Calculated properties

Task: estimate the PBEsol result for the C interstitial at the Σ3 [1-10](111) symmetrical tilt boundary of bcc W (areal density of 1 C per 0.17 nm² of interface, extension normal to the interface at 0 K, in-plane cell vectors frozen, 30-site bicrystal, minimum width 4.5 Å, interfaces 14 Å apart, strain relative to the C-free bicrystal length, tensile stress positive) (remark: a rearranged structure's, as it has already given way in part).
Answer: normal stress (at 18% strain) 41.0 GPa, normal stress (at 21% strain) 44.5 GPa, normal stress (at 24% strain) 47.3 GPa and normal stress (at 27% strain) 49.2 GPa

Task: estimate the RPBE result for a perfect crystal of bcc Mo (T = 0 K, pulled ⊥ (112), fixed transverse lattice, no shear, minimal cell (no slip possible), σ > 0 in tension).
Answer: normal stress (at 18% strain) 35.2 GPa, normal stress (at 21% strain) 36.9 GPa, normal stress (at 24% strain) 38.1 GPa, normal stress (at 27% strain) 39.0 GPa, normal stress (at 30% strain) 39.5 GPa and normal stress (at 33% strain) 39.7 GPa

Q: What does r²SCAN give for an fcc Cu bicrystal with substitutional Bi at its Σ5 (310)[001] symmetric tilt boundary (areal density of 1 Bi per 0.20 nm² of interface, extension normal to the interface at 0 K, in-plane cell vectors frozen, 40-site bicrystal, minimum width 3.6 Å, interfaces 12 Å apart, strain relative to the Bi-free bicrystal length, tensile stress positive)?
A: The normal stress (at 15.75% strain) is 10.1 GPa, the normal stress (at 16.5% strain) is 10.3 GPa and the normal stress (at 18% strain) is 10.4 GPa.

Q: What does PBEsol give for Hg substituting for Al at the Σ7 (321)[-111] symmetric tilt grain boundary in fcc Al (areal density of 1 Hg per 0.30 nm² of interface, extension normal to the interface at 0 K, in-plane cell vectors frozen, 52-site bicrystal, minimum width 4.9 Å, interfaces 14 Å apart, strain relative to the Hg-free bicrystal length, tensile stress positive)?
A: The normal stress (at 18% strain) is 8.4 GPa, the normal stress (at 19.5% strain) is 8.6 GPa and the normal stress (at 20.25% strain) is 8.7 GPa.